Q: What does DFT-HSE06 give for a (112̄0) slab of trigonal Ag1 Au1 Co1 Sn2 (#156) (thickness t = 4.3 Å) (remark: doubtful)?
A: The spin polarization P close to the Fermi level is 5.40 %.

Task: estimate the DFT-HSE06 result for a (001) slab of orthorhombic Fe1 Zn2 (#63) (thickness t = 10.5 Å) (remark: doubtful).
Answer: spin polarization P close to the Fermi level -23.16 %

Q: What does DFT-HSE06 give for a Mn_Cu center in cubic Bi1 Cu4 Mg1 (#216) (1 in every 16 substituted)?
A: The spin polarization P close to the Fermi level is 2.16 %, the net spin magnetic moment per cell is 4.597 Bohr magnetons and the maximum local spin moment is 4.414 Bohr magnetons.

Task: estimate the optB86b-vdW result for trigonal Ga2 Mn2 Se5 (#164) (remark: not the ground state; doubtful).
Answer: spin polarization P close to the Fermi level 3.92 %

Q: What does DFT-HSE06 give for Fe substituting for Cu in Pt7Cu (Fm-3m) (1 in 4)?
A: The spin polarization P close to the Fermi level is -26.45 % and the maximum local spin moment is 3.856 Bohr magnetons.

Task: estimate the DFT-r2SCAN result for the (100) surface of FeRh2Sn (I4/mmm) (8.2 Å film) (remark: doubtful).
Answer: spin polarization P close to the Fermi level -42.60 %

Q: What does DFT-r2SCAN give for a Mn_Ni center (site 3 of 3) in hexagonal Ni7 W1 (#187) (1 in every 21 substituted)?
A: The spin polarization P close to the Fermi level is -24.32 % and the maximum local spin moment is 3.411 Bohr magnetons.

Q: What does r²SCAN+rVV10 give for a sheet of Ti2ZrMoTe8 (P2/m) (2 layers) (remark: not the ground state; doubtful)?
A: The spin polarization P close to the Fermi level is 36.57 %.

Q: What does DFT-PBEsol give for tetragonal Ce2 In1 Pd2 (#127) (remark: doubtful)?
A: The spin polarization P close to the Fermi level is 31.03 %.

Q: What does DFT-r2SCAN give for a V_B[0] center (site 3 of 3) in hexagonal chromium diboride (#194) (calculated in a cell of 48 atoms) (remark: doubtful)?
A: The spin polarization P close to the Fermi level is -3.48 % and the maximum local spin moment is 1.713 Bohr magnetons.

Q: What does DFT-r2SCAN give for a (010) slab of monoclinic Cu2 Mn1 Zn6 (#12) (thickness t = 3.8 Å) (remark: not the ground state; doubtful)?
A: The spin polarization P close to the Fermi level is -19.48 %.

Q: What does DFT-PBEsol give for a (110)-oriented film of ordered W₀.₅Mo₀.₅Pt₂ (ca. 8 Å thick, outermost molybdenum exchanged for iron)?
A: The spin polarization P close to the Fermi level is -1.37 % and the maximum local spin moment is 2.955 Bohr magnetons.

Q: What does DFT-r2SCAN give for a (110) slab of tetragonal Co1 Cu4 Ni5 (#123) (thickness t = 3.5 Å) (remark: doubtful)?
A: The spin polarization P close to the Fermi level is -77.09 %.

Q: What does HSE12s give for a (001) slab of tetragonal Co1 Cu8 (#139) (thickness t = 5.3 Å)?
A: The spin polarization P close to the Fermi level is -1.75 % and the maximum local spin moment is 2.001 Bohr magnetons.

Task: estimate the DFT-PBEsol result for a V_Ti[0] center (14-fold site) in tetragonal Fe4 Ga1 Ti3 (#123) (calculated in a cell of 32 atoms).
Answer: spin polarization P close to the Fermi level -31.93 %, net spin magnetic moment per cell 4.912 Bohr magnetons and maximum local spin moment 1.224 Bohr magnetons

Q: What does DFT-r2SCAN give for a Mn_Ti center in rhombohedral Co3 Ni1 Ti2 (#166) (1 in every 8 substituted)?
A: The spin polarization P close to the Fermi level is -26.86 %, the net spin magnetic moment per cell is 16.53 Bohr magnetons and the maximum local spin moment is 3.835 Bohr magnetons.